formula & symmetry & method & bulk modulus [GPa] \\
\hline
Al$_{3}$PdSr$_{2}$ & Cm, No. 8 & r²SCAN & 47 \\
MgMoB4 & P6/mmm & r²SCAN+rVV10 & 216 \\
Co2CrGa & Fm-3m & r²SCAN & 217 \\
Ta$_{3}$OsLu$_{12}$O$_{28}$ & C2, No. 5 & r²SCAN & 161 \\
HgAg$_{2}$GeTeS$_{3}$ & Cm, No. 8 & r²SCAN+rVV10 & 49 \\
Sr3CuAg2 & Cmcm & r²SCAN+rVV10 & 32 \\
InMg$_{2}$CuS$_{4}$ & Pmn2$_{1}$, No. 31 & r²SCAN+rVV10 & 67 \\
Ir$_{5}$Ru$_{3}$ & I$\bar{4}$m2, No. 119 & r²SCAN & 364 \\
Y$_{2}$Si$_{3}$O$_{3}$N$_{4}$ & P2$_{1}$, No. 4 & r²SCAN & 170 \\
AgGeSiP3 & Cc & r²SCAN & 85 \\
ZnP4O11 & P-1 & r²SCAN & 36 \\
monoclinic Ta$_{6}$S & - & r²SCAN & 205 \\